Simulation summary

When a free-standing 1.14 nm thick (100) film of Rh [Fm-3m] (6 atomic layers, with 6.9 F atoms/nm² adsorbed in an ordered layer on the top face) is calculated with PBEsol on rescaled r²SCAN geometries (remark: this method missed its lab check on elements' work functions), the electron work function W, mean of the top and bottom sides is 5.80 eV.
When HfO2:Mg (Pca2₁, 3.12% cation-site substitution, 1.56% of O sites vacant for charge balance) ((111) film at -2% biaxial strain, one quasi-random Hf31MgO63 cell, uniform polarization reversal through the tetragonal structure) is calculated with LDA (remark: not checked against measurements), the transition-state energy for polarization switching, relative to the initial polar state is 54.9 meV per formula unit, the ΔE(reversed − initial), same dopant site occupancy is 11.9 meV per formula unit and the spontaneous polarization P_s (half the switched charge along c) is 55.7 μC/cm2.
We ran transition-state theory on r²SCAN+rVV10 on the reaction Hf(NMe2)4 → C8H23HfN4* + H* (by C-H scission; Hf(NMe2)4 = tetrakis(dimethylamido)hafnium) at a full inhibitor layer of ethanol (bound by EtOH → C2H5O* + ½ H2; 5.4 per nm²) on bare (0001) face of cobalt (1.47 nm² cell, gas at 10 Pa) (remark: not checked against measurements; an unconfirmed saddle; the inhibitors move aside, over an unknown barrier; with estimated vibrations) and found that its activation energy of the reaction from the adsorbed state, from the local Arrhenius slope at 250 °C is 1.72 eV, its base-10 logarithm of the Arrhenius A factor for reaction from the adsorbed precursor state in s⁻¹ at 250 °C is 9.9, its log k (base 10, k in s⁻¹) for the surface reaction from the adsorbed state at 250 °C is -6.7, its lg(k_rev/s⁻¹), T = 250 °C is 9.5 and its log10 of the reactive sticking coefficient at 250 °C is -20.4.
We ran GGA-PBEsol on the band of the rock of CH3 bonded to N (the 3rd highest in wavenumber of 3 such; 2 modes per cell) at the reacting site after the step O-Hf(C5H5)(NMe2)2* → O-HfH(C5H5)(NMe2)* + MeN=CH2 (earlier: HfCp(NMe2)3 binds at O-H and loses NMe2 as HNMe2) on α-cristobalite SiO2(101) with 4.9 single silanols per nm² (1.6 nm² cell) (remark: not checked against measurements; the product may have lower forms) and found that its IR band intensity per simulation cell (electric field along the surface normal) is 9.6 km/mol.
We ran transition-state theory on r²SCAN+rVV10 on Mo(CO)6 adsorbed on a full inhibitor layer of butanoic acid (bound by nPrCOOH → C4H7O* + O* + ½ H2; 3.9 per nm²), less one molecule per cell, on bare (110) face of molybdenum (1.54 nm² cell) (remark: not checked against measurements; it binds more strongly between the inhibitors; rates may be too high at low temperature; with estimated vibrations) and found that its activation energy of non-dissociative desorption at 250 °C (Arrhenius) is 1.03 eV, its log10 of the pre-exponential factor for molecular desorption in s⁻¹ at 250 °C is 20.5, its base-10 logarithm of the rate constant for desorption of the intact molecule in s⁻¹ at 150 °C is 8.3, its base-10 logarithm of the rate constant for desorption of the intact molecule in s⁻¹ at 250 °C is 10.7 and its base-10 logarithm of the rate constant for desorption of the intact molecule in s⁻¹ at 350 °C is 12.2.
When O vacancy in the vicinity of the a-SiO2/a-Al2O3 interface (3.1 Å into the amorphous SiO2 from interface 1, at a site bonded to 2 Si, Fermi level at the VBM of amorphous Al2O3, against O2 molecules) is calculated with HISS (remark: one site in one model; not checked against measurements), the E_form(q = 0) is 5.59 eV.
We ran LDA on tetragonal (P42/nmc) Hf0.5Zr0.5O2 co-doped with Al on 3.12% and Y on 3.12% of the cation sites, with compensating vacancies on 1.56% of the O sites (stress-free, one quasi-random Hf15Zr15AlYO63 cell) (remark: the same calculation in r2SCAN+rVV10 missed its lab check) and found that its relative energy with respect to the ferroelectric Pca2_1 phase is 0.7 meV per formula unit.
We ran transition-state theory on optB88-vdW//r²SCAN+rVV10 on HfCl4 adsorbed on bare (110) face of tantalum (1.23 nm² cell, gas at 10 Pa) (remark: not checked against measurements) and found that its log10(equilibrium coverage) of the molecularly adsorbed species at 250 °C, as a fraction of sites and with reactions neglected is 0.0.
We ran r²SCAN on the N-terminated rock-salt TiN(111) / CsCl-type RuAl(110) junction (listed from the bottom up, matched at 10:6 surface cells, strained by up to 1.2%, each crystal's close-packed rows turned from the last one's by 19°) (remark: an idealized interface) and found that its net Bader charge per unit area on the bottom TiN layer is -7.8 e/nm² and its net Bader charge per unit area on the top RuAl is 7.8 e/nm².
When a surface Hf atom (bonded to 6 O, and to N of the adsorbate; 1.7 Å below the adsorbate-free surface's top heavy atom; one of 2 alike) beside the adsorbed product of the step O-Hf(NEtMe)3* → O-Hf(NEtMe)(NMeCHMe)* + HNEtMe (earlier: Hf(NEtMe)4 binds at O-H and loses NEtMe as HNEtMe) on OH-terminated m-HfO2(-111) (terminal OH: 2.3 nm⁻², bridging OH: 2.3 nm⁻²) (coverage 0.76 per nm²) is calculated with r²SCAN+rVV10 (remark: the product may have lower forms), the d_min(Hf–O) is 2.08 Å, the longest Hf-O bond distance is 2.30 Å and the Hf(surface)-N(adsorbate) bond distance is 2.27 Å.
When monoclinic ZrO2, space group P21/c, doped with gadolinium (6.25% of cation sites) and containing 1.56% compensating oxygen vacancies (clamped to the polar phase's (001) plane at 0% biaxial strain, in its own lowest orientation, one quasi-random Zr30Gd2O63 cell) is calculated with LDA (remark: not checked against measurements), the energy relative to the polar orthorhombic Pca2_1 film is -19.8 meV per formula unit.
We ran RPBE ΔSCF on r²SCAN+rVV10 geometries on a surface Ru atom (bonded to O and 9 Ru, and to Cl of the adsorbate; 1.1 Å below the adsorbate-free surface's top heavy atom; one of 2 alike) beside intact adsorbed MoCl5 on (2×2)-O/Ru(0001) (0.25 ML, hcp hollow) (coverage 0.99 per nm²) (remark: its lab check passed, but had no case like this; at best metastable, as a reacted form is lower) and found that its Ru 3d5/2 core-level binding energy (CLBE, Fermi-level reference, aligned to one measured peak) is 280.15 eV and its Ru 3d5/2 relative binding energy (substrate line set to zero) is 0.15 eV.